Simulation summary

At the r2SCAN on r2SCAN+rVV10 geometries level, a freestanding HfO2 membrane with (011) faces and 12 cation layers, derived from the antipolar orthorhombic Pbca polymorph (indexed on a 10.0 × 5.2 × 5.0 Å cell, bare) (remark: not checked against measurements) shows a surface energy γ (mean of both faces) of 1.9 J/m2, an energy difference E − Em (m: bulk monoclinic P21/c phase) of 405.3 meV per cation, a parent bulk phase energy with the monoclinic (P21/c) bulk set to zero of 44.1 meV per cation and a magnitude of the vacuum-level offset between the two faces of 0.00 eV. At the LDA on r2SCAN+rVV10 geometries level, a free-standing (101) film of 5 cation layers cut from tetragonal (P42/nmc) Hf0.5Zr0.5O2 (indexed on a 3.6 × 3.6 × 5.2 Å cell, Hf and Zr in alternate planes, 2×1 cell, bare) (remark: not checked against measurements) shows a surface energy γ (mean of both faces) of 1.4 J/m2, an energy difference E − Em (m: bulk monoclinic P21/c phase) of 490.6 meV per cation, a parent bulk phase energy with the monoclinic (P21/c) bulk set to zero of 84.7 meV per cation and a magnitude of the vacuum-level offset between the two faces of 0.01 eV. At the PBEsol on r2SCAN+rVV10 geometries level, a free-standing (111) slab of monoclinic (P21/c) ZrO2 with 5 cation layers (with 3 NH3 taken up on each face per 49 Å² cell) (remark: not checked against measurements) shows a surface energy γ (mean of both faces, relative to the crystal and free NH3 at 0 K) of 0.3 J/m2, an energy measured from the monoclinic (P21/c) bulk and a reservoir of free NH3 at 0 K of 97.1 meV per cation and an adsorption energy per NH3 relative to the bare film (negative if favorable) of -0.995 eV.